Simulation summary

compound, system, functional, remark, result
reaction MoO2(acac)* → MoO(acac)* + O* on Mo(321), acac: acetylacetonate, harmonic transition-state theory on rev-vdW-DF2, this method missed its lab check on barriers, "log₁₀ of the forward rate constant kf (s⁻¹) at 200 °C 9.9; log₁₀ of the forward rate constant kf (s⁻¹) at 300 °C 10.5; log₁₀ of the forward rate constant kf (s⁻¹) at 400 °C 10.8; 300 °C reverse rate constant per site at unit coverages, log10(k/s⁻¹) 2.6"
the reaction SiCl3* → SiCl2* + Cl* on Ni-terminated δ-Ni2Si(100) (axes b < a < c), -, harmonic transition-state theory on optB88-vdW//rev-vdW-DF2, the same calculation in rev-vdW-DF2 missed its lab check on barriers, "log₁₀ of the forward rate constant kf (s⁻¹) at 200 °C 8.7; log₁₀ of the forward rate constant kf (s⁻¹) at 300 °C 9.3; log₁₀ of the forward rate constant kf (s⁻¹) at 400 °C 9.8; 300 °C reverse rate constant per site at unit coverages, log10(k/s⁻¹) 8.6"
surface step MoF₅* + Si* ⟶ MoF₄* + SiF* on Mo₃Si(110) terminated by Si, -, harmonic transition-state theory on r2SCAN+rVV10//rev-vdW-DF2, "the same calculation in rev-vdW-DF2 missed its lab check on barriers; the path may rise further; only an estimate, as no saddle converged", "common logarithm of the rate constant of the forward reaction in s⁻¹ per site, at 200 °C and unit coverages 2.0; common logarithm of the rate constant of the forward reaction in s⁻¹ per site, at 300 °C and unit coverages 3.9; common logarithm of the rate constant of the forward reaction in s⁻¹ per site, at 400 °C and unit coverages 5.2"
the reaction Ru(EtCp)(dmpd)* → Ru(dmpd)* + (EtCp)* on Ru(0001) precovered with 0.6 dmpd per nm², "1.59 nm² cell, dmpd: 2,4-dimethylpentadienyl", harmonic transition-state theory on r2SCAN+rVV10//rev-vdW-DF2, "the same calculation in rev-vdW-DF2 missed its lab check on clean surfaces' barriers; DFT didn't follow the whole path; the saddle is mainly another motion than the bond's breaking; may be too fast, as any rise to the separated fragments isn't counted", log₁₀ of the forward rate constant kf (s⁻¹) at 200 °C -0.5; log₁₀ of the forward rate constant kf (s⁻¹) at 300 °C 1.7; log₁₀ of the forward rate constant kf (s⁻¹) at 400 °C 3.3
reaction CpH* → (Cp)* + H* on Ni/Si-terminated NiSi(010) (axes b < a < c), -, harmonic transition-state theory on RPBE//rev-vdW-DF2, -, "log₁₀ of the forward rate constant kf (s⁻¹) at 200 °C 5.1; log₁₀ of the forward rate constant kf (s⁻¹) at 300 °C 6.5; log₁₀ of the forward rate constant kf (s⁻¹) at 400 °C 7.6; 300 °C reverse rate constant per site at unit coverages, log10(k/s⁻¹) 6.1; reactive sticking coefficient at 300 °C (log10) -3.6"
C–Si bond scission of adsorbed SiC to C* and Si* on Ir(111), -, harmonic transition-state theory on rev-vdW-DF2, this method missed its lab check on barriers, "log₁₀ of the forward rate constant kf (s⁻¹) at 200 °C 10.3; log₁₀ of the forward rate constant kf (s⁻¹) at 300 °C 10.6; log₁₀ of the forward rate constant kf (s⁻¹) at 400 °C 10.9; 300 °C reverse rate constant per site at unit coverages, log10(k/s⁻¹) 6.2"
reaction Ti(CH3)2Cp2* → Ti(CH2)(CH3)Cp2* + H* on Si-terminated C49-TiSi2(021) (axes a < c < b), -, harmonic transition-state theory on r2SCAN+rVV10//rev-vdW-DF2, the same calculation in rev-vdW-DF2 missed its lab check on barriers, "log₁₀ of the forward rate constant kf (s⁻¹) at 200 °C 0.5; log₁₀ of the forward rate constant kf (s⁻¹) at 300 °C 2.6; log₁₀ of the forward rate constant kf (s⁻¹) at 400 °C 4.2; 300 °C reverse rate constant per site at unit coverages, log10(k/s⁻¹) -2.6; reactive sticking coefficient at 300 °C (log10) -3.7"
reaction CHC(CF₃)O* + O* → CC(CF₃)O* + OH* on the Rh(111) surface, -, harmonic transition-state theory on r2SCAN+rVV10//rev-vdW-DF2, the same calculation in rev-vdW-DF2 missed its lab check on barriers; the slab's lower magnetic state isn't used, "common logarithm of the rate constant of the forward reaction in s⁻¹ per site, at 200 °C and unit coverages -1.4; common logarithm of the rate constant of the forward reaction in s⁻¹ per site, at 300 °C and unit coverages 1.2; common logarithm of the rate constant of the forward reaction in s⁻¹ per site, at 400 °C and unit coverages 3.0; 300 °C reverse rate constant per site at unit coverages, log10(k/s⁻¹) 2.4"
HCHO(ads) → CH₂(ads) + O(ads) on the Cu(111) surface, -, harmonic transition-state theory on rev-vdW-DF2, this method missed its lab check on barriers, "log₁₀ of the forward rate constant kf (s⁻¹) at 200 °C -0.3; log₁₀ of the forward rate constant kf (s⁻¹) at 300 °C 1.9; log₁₀ of the forward rate constant kf (s⁻¹) at 400 °C 3.5; 300 °C reverse rate constant per site at unit coverages, log10(k/s⁻¹) 5.4; reactive sticking coefficient at 300 °C (log10) -12.5"
CHC* dissociation into CH* and C* on the Al/Ni-terminated NiAl(110) surface, -, harmonic transition-state theory on optB88-vdW//rev-vdW-DF2, the same calculation in rev-vdW-DF2 missed its lab check on barriers; the saddle has no imaginary mode on a rigid slab, "log₁₀ of the forward rate constant kf (s⁻¹) at 200 °C -2.1; log₁₀ of the forward rate constant kf (s⁻¹) at 300 °C 0.5; log₁₀ of the forward rate constant kf (s⁻¹) at 400 °C 2.3; 300 °C reverse rate constant per site at unit coverages, log10(k/s⁻¹) 3.2"
F transfer from adsorbed Al(N(CH₃)₂)2F to the Al-terminated Al₃Ti(110) surface to leave adsorbed Al(N(CH₃)₂)2, -, harmonic transition-state theory on r2SCAN+rVV10//rev-vdW-DF2, the same calculation in rev-vdW-DF2 missed its lab check on barriers, "log₁₀ of the forward rate constant kf (s⁻¹) at 200 °C 5.9; log₁₀ of the forward rate constant kf (s⁻¹) at 300 °C 7.2; log₁₀ of the forward rate constant kf (s⁻¹) at 400 °C 8.1; 300 °C reverse rate constant per site at unit coverages, log10(k/s⁻¹) 11.1; reactive sticking coefficient at 300 °C (log10) 0.0"
SiCl₃CH₃* dissociation to CH₃* + SiCl₃* on TaSi₂(10-12)-Si, -, harmonic transition-state theory on rev-vdW-DF2, this method missed its lab check on barriers, "log₁₀ of the forward rate constant kf (s⁻¹) at 200 °C -4.6; log₁₀ of the forward rate constant kf (s⁻¹) at 300 °C -1.7; log₁₀ of the forward rate constant kf (s⁻¹) at 400 °C 0.3; 300 °C reverse rate constant per site at unit coverages, log10(k/s⁻¹) -5.2; reactive sticking coefficient at 300 °C (log10) -14.4"
reaction OH* → H* + O* on Al-terminated RuAl(100) precovered with 20.5 O per nm², 1.07 nm² cell, harmonic transition-state theory on r2SCAN+rVV10//rev-vdW-DF2, "the same calculation in rev-vdW-DF2 missed its lab check on clean surfaces' barriers; the surface itself rearranges; the layer rearranges into a higher form than its reference, and a lower one may exist; an adsorbed state may be short-lived; the layer has a lower arrangement that the search missed; the barrier may be too high, as the path starts above the reactants' lowest state; the saddle has no imaginary mode on a rigid slab; may include a further rebuilding of the surface", log₁₀ of the forward rate constant kf (s⁻¹) at 200 °C -16.7; log₁₀ of the forward rate constant kf (s⁻¹) at 300 °C -11.5; log₁₀ of the forward rate constant kf (s⁻¹) at 400 °C -7.8
surface reaction CH₂OH_ads → HCHO_ads + H_ads on tetragonal MoSi₂(110) terminated by both Mo and Si atoms, -, harmonic transition-state theory on rev-vdW-DF2, this method missed its lab check on barriers, "log₁₀ of the forward rate constant kf (s⁻¹) at 200 °C 7.7; log₁₀ of the forward rate constant kf (s⁻¹) at 300 °C 8.6; log₁₀ of the forward rate constant kf (s⁻¹) at 400 °C 9.3; 300 °C reverse rate constant per site at unit coverages, log10(k/s⁻¹) -0.1"
WOI₂_ads → WI₂_ads + O_ads on silicon-terminated tetragonal WSi₂(112), -, harmonic transition-state theory on optB88-vdW//rev-vdW-DF2, "the same calculation in rev-vdW-DF2 missed its lab check on barriers; the surface itself rearranges; the saddle has no imaginary mode on a rigid slab; the barrier may be too low, as DFT didn't follow the whole path", "log₁₀ of the forward rate constant kf (s⁻¹) at 200 °C 6.7; log₁₀ of the forward rate constant kf (s⁻¹) at 300 °C 7.7; log₁₀ of the forward rate constant kf (s⁻¹) at 400 °C 8.5; 300 °C reverse rate constant per site at unit coverages, log10(k/s⁻¹) 3.9"
Rh(CH₂CHCH₂)(CO)₂* → Rh(CO)₂* + CH₂CHCH₂* on Al/Rh-terminated RhAl(110), -, harmonic transition-state theory on RPBE//rev-vdW-DF2, -, "log₁₀ of the forward rate constant kf (s⁻¹) at 200 °C 6.0; log₁₀ of the forward rate constant kf (s⁻¹) at 300 °C 7.3; log₁₀ of the forward rate constant kf (s⁻¹) at 400 °C 8.3; 300 °C reverse rate constant per site at unit coverages, log10(k/s⁻¹) 5.5; reactive sticking coefficient at 300 °C (log10) 0.0"
reaction SiCl* → Cl* + Si* on Si-terminated Mo₅Si₃(110), -, harmonic transition-state theory on r2SCAN+rVV10//rev-vdW-DF2, the same calculation in rev-vdW-DF2 missed its lab check on barriers; the saddle is mainly another motion than the bond's breaking, "log₁₀ of the forward rate constant kf (s⁻¹) at 200 °C 1.2; log₁₀ of the forward rate constant kf (s⁻¹) at 300 °C 3.2; log₁₀ of the forward rate constant kf (s⁻¹) at 400 °C 4.6; 300 °C reverse rate constant per site at unit coverages, log10(k/s⁻¹) 2.4"
NH₃* + O* → NH₂* + OH* on the N-terminated ε-TaN(10-11) surface, -, harmonic transition-state theory on RPBE//rev-vdW-DF2, -, "common logarithm of the rate constant of the forward reaction in s⁻¹ per site, at 200 °C and unit coverages 3.0; common logarithm of the rate constant of the forward reaction in s⁻¹ per site, at 300 °C and unit coverages 4.6; common logarithm of the rate constant of the forward reaction in s⁻¹ per site, at 400 °C and unit coverages 5.7; 300 °C reverse rate constant per site at unit coverages, log10(k/s⁻¹) 5.6"
reaction Mo((CH3)3CN)2(N(CH3)2)2(NH3)* → Mo((CH3)3CN)2(N(CH3)2)2* + NH3* on Mo/N-terminated β-Mo2N(001), -, harmonic transition-state theory on rev-vdW-DF2, this method missed its lab check on barriers; the program warned about an electronic state, "log₁₀ of the forward rate constant kf (s⁻¹) at 200 °C 9.2; log₁₀ of the forward rate constant kf (s⁻¹) at 300 °C 10.1; log₁₀ of the forward rate constant kf (s⁻¹) at 400 °C 10.8; 300 °C reverse rate constant per site at unit coverages, log10(k/s⁻¹) 0.3"
the reaction CCN* → CN* + C* on Si-terminated CoSi2(111), -, harmonic transition-state theory on RPBE//rev-vdW-DF2, -, log₁₀ of the forward rate constant kf (s⁻¹) at 200 °C -1.7; log₁₀ of the forward rate constant kf (s⁻¹) at 300 °C 0.9; log₁₀ of the forward rate constant kf (s⁻¹) at 400 °C 2.7